DFT results

Task: estimate the the study of adsorption in HSE06 (starting from r2SCAN's structures) result for the (01-12) surface of BaMgO2 (P3121).
Answer: HSE06 adsorption energy of F -1.104 eV